Computed values

compound & case & functional & remark & ¹⁴N Fermi contact hyperfine constant [MHz] & nitrogen-14 anisotropic hyperfine parameter (A∥ − a)/2 [MHz] \\
\hline
w-AlN & Mg–Mg defect pair (Mg$_{\mathrm{Al}}$–Mg$_{\mathrm{Al}}$), charge -1, spin 1/2, about Cs symmetry, nucleus: N with 3 Al at 1.84 to 1.87 Å and 1 Mg at 2.01 Å, 3.23 Å from the atom with the most spin, mean of 2 alike & r2SCAN on HSE06 geometries & in a test radical the isotropic part was over 25% off the all-electron value & 3.12 & 2.56 \\